Computed values

* clean W(100) surface, one impact of a neutral 25 eV He atom, incident along the normal, on a line that passes 1.08 Å from W at the top and 1.44 Å from W 1.5 Å below the top, slab at 0 K, at the moment of the greatest force on the projectile: r²SCAN+rVV10 on r²SCAN geometries (remark: not checked against measurements; one trajectory, not a mean) E_pot relative to the resting slab plus the isolated projectile 17.57 eV
* initially bare Si(100), with buckled dimers (p(2×2)), after adding 10.2 Cl per nm², one impact of a neutral 25 eV Ar atom, incident along the normal, aimed at a point 0.1 Å from the highest atom, which is Cl, on a line that passes 0.10 Å from Cl 1.0 Å above the top and 1.68 Å from Si at the top, slab at 0 K, at the moment of the greatest force on the projectile: RPBE on r²SCAN geometries (remark: not checked against measurements; one trajectory, not a mean) E_pot relative to the resting slab plus the isolated projectile 12.65 eV
* clean Pt(111) surface, one impact of a neutral 4 eV Xe atom, projectile launched 45° from the normal, aimed to miss one top-layer platinum atom by 1.72 Å and another by 1.99 Å, 0 K substrate, taken when the projectile feels the strongest force: r²SCAN+rVV10 on r²SCAN geometries (remark: not checked against measurements; one trajectory, not a mean) E_pot relative to the resting slab plus the isolated projectile 1.10 eV